Simulation summary

Calculations on an interstitial Cu atom (Cu_i) in Zn2SiO4-IV with r²SCAN (remark: may include the filling of a band) yield a binding energy of a single interstitial Cu atom of -3.15 eV. Calculations on an interstitial Cu atom (Cu_i) in cadmium oxide CdO (#225) with r²SCAN yield a binding energy of a single interstitial Cu atom of -2.66 eV, a change in cell volume induced by one extra copper atom of 21.4 Å³ and a change in total magnetic moment of the cell on adding one Cu atom of 0.00 μB.